Simulation summary

compound	space group	case	functional	result
GaAl2BO6	Pnma	interstitial Au	the study of a defect (r2SCAN, against HSE06's band edges)	defect formation enthalpy at mid-gap E_F under the growth conditions most favourable to the defect 8.11 eV; mid-gap formation enthalpy ΔH_f of the Au interstitial (Δμ_Au = 0 relative to the element) 8.11 eV
BPH	P-3m1, no. 164	Si substitutional on P	the study of a defect (r2SCAN+rVV10, against HSE06's band edges)	defect formation enthalpy at mid-gap E_F under the growth conditions most favourable to the defect 0.73 eV
ordered Ga0.2Al0.8P	Cmc2_1, no. 36	Be substitutional on Al	the study of a defect (r2SCAN, against HSE06's band edges)	defect formation enthalpy at mid-gap E_F under the growth conditions most favourable to the defect 0.14 eV
SnSeS	P3m1, no. 156	Cl substitutional on S	the study of a defect (r2SCAN+rVV10, against HSE06's band edges, with one trapped carrier's self-interaction removed)	defect formation enthalpy at mid-gap E_F under the growth conditions most favourable to the defect 0.09 eV
In2AlAs3	I-4m2, no. 119	Ge substitutional on As	the study of a defect (r2SCAN+rVV10, against HSE06's band edges)	defect formation enthalpy at mid-gap E_F under the growth conditions most favourable to the defect 0.65 eV
CaMgZnAs2	P3m1, no. 156	interstitial H atom	the study of a defect (r2SCAN, against HSE06's band edges)	defect formation enthalpy at mid-gap E_F under the growth conditions most favourable to the defect 1.86 eV
karrooite (MgTi2O5)	Cmcm	O vacancy	the study of a defect (r2SCAN, against HSE06's band edges, with one trapped carrier's self-interaction removed)	defect formation enthalpy at mid-gap E_F under the growth conditions most favourable to the defect -1.26 eV
Mg2ZnO3	C2/m	Zn vacancy	the study of a defect (r2SCAN+rVV10, against HSE06's band edges, with one trapped carrier's self-interaction removed)	defect formation enthalpy at mid-gap E_F under the growth conditions most favourable to the defect 0.83 eV
Cu2ZnSiTe4	Pmn2_1, no. 31	interstitial H atom	the study of a defect (r2SCAN+rVV10, against HSE06's band edges)	defect formation enthalpy at mid-gap E_F under the growth conditions most favourable to the defect 1.34 eV
NaGa5O8	P4332	interstitial H	the study of a defect (r2SCAN, against HSE06's band edges)	defect formation enthalpy at mid-gap E_F under the growth conditions most favourable to the defect 0.33 eV
ZnBeSe2	I-42d, no. 122	P substitutional on Se	the study of a defect (r2SCAN, against HSE06's band edges, with one trapped carrier's self-interaction removed)	defect formation enthalpy at mid-gap E_F under the growth conditions most favourable to the defect 0.11 eV
LiAlSi2As4	I-4, no. 82	Mg substitutional on Li	the study of a defect (r2SCAN, against HSE06's band edges)	defect formation enthalpy at mid-gap E_F under the growth conditions most favourable to the defect 0.34 eV
CuBe2GaTe4	I-42m	interstitial H	the study of a defect (r2SCAN+rVV10, against HSE06's band edges)	defect formation enthalpy at mid-gap E_F under the growth conditions most favourable to the defect 1.78 eV
ZnI2	I4_1/acd, no. 142	Te substitutional on I	the study of a defect (r2SCAN+rVV10, against HSE06's band edges)	defect formation enthalpy at mid-gap E_F under the growth conditions most favourable to the defect 1.29 eV
bixbyite In2O3	Ia-3	Zn on In's site	the study of a defect (r2SCAN, against HSE06's band edges, with one trapped carrier's self-interaction removed)	defect formation enthalpy at mid-gap E_F under the growth conditions most favourable to the defect 1.88 eV
Zr2O3S	P2_1, no. 4	N substitutional on O	the study of a defect (r2SCAN, against HSE06's band edges)	defect formation enthalpy at mid-gap E_F under the growth conditions most favourable to the defect 0.94 eV
Be3Ge2SiAs6	I-42d	interstitial H	the study of a defect (r2SCAN+rVV10, against HSE06's band edges)	defect formation enthalpy at mid-gap E_F under the growth conditions most favourable to the defect 2.13 eV
chalcopyrite MgSiP2	-	Li substitutional on Mg	the study of a defect (r2SCAN, against HSE06's band edges, with one trapped carrier's self-interaction removed)	defect formation enthalpy at mid-gap E_F under the growth conditions most favourable to the defect 0.63 eV
NaDyTe2	R-3m	interstitial H	the study of a defect (r2SCAN+rVV10, against HSE06's band edges)	defect formation enthalpy at mid-gap E_F under the growth conditions most favourable to the defect 1.67 eV; formation energy of H_i⁺ at the VBM 1.27 eV
GaAl3O6	Cm	interstitial H	the study of a defect (r2SCAN, against HSE06's band edges)	defect formation enthalpy at mid-gap E_F under the growth conditions most favourable to the defect 1.01 eV
Tl2CS3	C2/c, no. 15	B substitutional on C	the study of a defect (r2SCAN+rVV10, against HSE06's band edges, with one trapped carrier's self-interaction removed)	defect formation enthalpy at mid-gap E_F under the growth conditions most favourable to the defect -0.37 eV
Mg3Al2Si3O12	Ia-3d, no. 230	interstitial Na atom	the study of a defect (r2SCAN, against HSE06's band edges)	defect formation enthalpy at mid-gap E_F under the growth conditions most favourable to the defect 3.02 eV; mid-gap formation enthalpy ΔH_f of the Na interstitial (Δμ_Na = 0 relative to the element) 1.71 eV
RaS	Cmcm, no. 63	K substitutional on Ra	the study of a defect (r2SCAN, against HSE06's band edges, with one trapped carrier's self-interaction removed)	defect formation enthalpy at mid-gap E_F under the growth conditions most favourable to the defect -0.17 eV
MgBeSe2	I-42d	As on Se's site	the study of a defect (r2SCAN, against HSE06's band edges)	defect formation enthalpy at mid-gap E_F under the growth conditions most favourable to the defect 0.91 eV